{"formula": "amorphous HfO2 bearing F, in a rearranged configuration", "case": "recoil ejection of HfF4 from the surface, single trajectory, E_recoil = 11.81 eV, HfF4 with its bridging ligands kicked collectively along the outward normal, 2 Hf–O + 3 F–Hf bonds to the surface, Hf depth 1.90 Å below the top atom, cell area 1.19 nm², 0 K", "xc": "r2SCAN molecular dynamics", "remark": "may be off, as the trajectory didn't conserve energy well; a learned potential made the glass", "instantaneous restoring force experienced by the HfF4 moiety at time 20.04 fs [eV/Å]": 6.74, "instantaneous restoring force experienced by the HfF4 moiety at time 38.04 fs [eV/Å]": 5.80, "instantaneous restoring force experienced by the HfF4 moiety at time 65.04 fs [eV/Å]": 4.30, "instantaneous restoring force experienced by the HfF4 moiety at time 100.95 fs [eV/Å]": 2.75, "instantaneous restoring force experienced by the HfF4 moiety at time 150.57 fs [eV/Å]": 1.33, "instantaneous restoring force experienced by the HfF4 moiety at time 220.09 fs [eV/Å]": 0.45}